Simulation summary

HISS run on CrSnS2 in R-3m, spins parallel finished: net magnetic moment = 0.7 μB/atom
PBEsol run on monoclinic HfPdNi2Si4 in Pm, monoclinic, +1.2% strain applied along the [001] axis finished: lattice constant a = 5.284 Å, lattice constant b = 3.649 Å, lattice constant c = 5.772 Å, density = 7.863 g/cm³, mean distance to the nearest neighbour = 2.356 Å, shortest distance from Pd to its first shell of neighbours = 2.472 Å
LDA run on tetragonal CaMg2P2 in I4/mmm, tetragonal finished: hole mass (harmonic mean over directions) = 0.439 m_e
HSE06+D3(BJ) run on trigonal TiSnTaSe6 in P3m1, trigonal finished: volume = 22 Å³/atom
PBEsol run on tetragonal EuCu4Sn2 in I4/mcm, tetragonal finished: net magnetic moment = 1.0 μB/atom
HSE06 run on monoclinic Ca2Ir2Al7Cd in P2/m, monoclinic, at the lattice parameters of Ba2Ir2Al7Cd finished: calculated band gap = 0.0 eV
r²SCAN run on orthorhombic Zr2CrMnFe2 in Cmcm, orthorhombic (remark: doubtful) finished: lowest optical phonon at the zone centre (negative if imaginary) = 90.07 cm⁻¹
HSE06 run on monoclinic Ag5Se2Cl in C2/m, monoclinic, (001) in-plane biaxial strain of +1.6% finished: longest distance from Ag to its first shell of neighbours = 3.530 Å, strain normal to the (001) plane = -2.235 %
PBEsol run on cubic WC in F-43m, cubic finished: formation energy = 0.5 eV/atom; vs experiment: WC (hexagonal, P-6m2): formation enthalpy -38.1 kJ/mol (298 K, error above 10%)
HISS run on orthorhombic V6MnCo in Amm2, orthorhombic finished: calculated band gap = 0.0 eV
HSE06 run on tetragonal Al3PBi2 in P4/mmm, tetragonal finished: density of states within about 0.2 eV of the Fermi level = 0.370 states/eV per atom
PET-OMat-S (machine-learned potential) run on monoclinic Hf2IrAl5 in C2/m, monoclinic finished: formation energy = -0.4 eV/atom